According to r2SCAN, the (110) surface of MnGe in P4/mmm has an E_vac − EF of 4.16 eV.

According to r²SCAN+rVV10, Sc2SnO5 in P2_1/c, No. 14 (non-spin-polarized) has a volume of 11.9 A^3/atom.

At the r²SCAN+U level, FeScTiO5 in P-1, No. 2 shows a maximum local magnetic moment of 3.77 μB, a saturation magnetization of 0.00 T and a magnetic energy difference ΔE = E_other − EFM (lowest-energy other order) of -135.1 meV per magnetic atom.

According to r2SCAN, Mg2Sc2O5 in P6_3/mmc, No. 194 has a volume of 12.2 A^3/atom.

According to r2SCAN, SrGa2GeN4 in P2_1, No. 4 has a volume of 13.3 A^3/atom.

At the r²SCAN+U fit to orders level, NFO in C2/m, No. 12 (transition: Néel) shows a T_N^MF (total-energy mapping) of 919 K, a θCW (fit to energies of magnetic configurations) of -897 K, a width of the magnon spectrum from mapping the energies of magnetic orders onto a spin model of 132 meV and a spin-wave velocity (total-energy mapping) of 26.8 km/s.

At the r2SCAN level, Y4Co19Ir in Amm2, No. 38 shows a maximum local magnetic moment of 1.96 μB, a saturation magnetization of 1.09 T, a spin polarization ratio at the Fermi energy (absolute value) of 67 % and a magnetic energy difference ΔE = E_other − EFM (lowest-energy other order) of 42 meV per magnetic atom.

According to r2SCAN, Nb2HgZn2Al2Si2 in P2_1/m, No. 11 has a magnetic moment per atom of 0.00 Bohr magnetons per atom.

At the r2SCAN level, Ga5Si in P-1, No. 2 shows a magnetic moment per atom of 0.00 Bohr magnetons per atom.

According to r2SCAN, K2InGaO4 in I-4, No. 82 has a magnetic moment per atom of 0.00 Bohr magnetons per atom.

According to r2SCAN, the (11-20) surface of V3Se4 in P63/m has an ionization potential of 5.34 eV.

At the HSE06 level, scandium aluminate in R3c, No. 161 shows a theoretical VBM–CBM gap of 6.65 eV.